ordered Sn₀.₅Ge₀.₅Te (Pm, No. 6) by vdW-DF3-opt2 -> N(E) within ~0.4 eV of E_F 0.150 states/eV per atom, ΔH_mix relative to GeTe (P3m1) and SnTe (P3m1) 7.589 meV atom⁻¹
cobalt distannide (CoSn₂) (I4/mcm, No. 140) by DFT-HSE06 -> N(E) within ~0.4 eV of E_F 0.311 states/eV per atom, highest phonon frequency at q = 0 for the cell used in the calculation 236.7 cm⁻¹
V₄WCr (P4/mmm, No. 123) by DFT (LDA) -> N(E) within ~0.4 eV of E_F 1.185 states/eV per atom
WC-type MoN (P-6m2) by revTPSS -> N(E) within ~0.4 eV of E_F 0.563 states/eV per atom